[r²SCAN+rVV10] Fd-3m MgIn2S4(100) on F-43m GaP(100): d_min (film–substrate) = 2.33 Å, interfacial dipole energy = -0.35 eV
[r²SCAN+rVV10] Mo2N(001)/PtS(101): d_min (film–substrate) = 2.37 Å, interfacial dipole energy = -1.81 eV
[r²SCAN+rVV10] TiIr3(100)/RuS2(100): d_min (film–substrate) = 2.22 Å, interfacial dipole energy = 0.29 eV
[r²SCAN+rVV10] Ti2GaC(0001)/InSe(0001) (P6_3/mmc): d_min (film–substrate) = 2.44 Å, interfacial dipole energy = -0.26 eV
[r²SCAN+rVV10] CoSn(20-21)/trigonal SiO2(10-10): d_min (film–substrate) = 1.95 Å
[r²SCAN+rVV10] NbTe2(20-1)/Si(111): d_min (film–substrate) = 2.58 Å
[r²SCAN+rVV10] P6/mmm ScB2(10-11) on Ia-3 Y2O3(110): d_min (film–substrate) = 1.51 Å, interfacial dipole energy = 2.03 eV
[r²SCAN+rVV10] NiB(110)/CaTa4O11(10-12): d_min (film–substrate) = 1.43 Å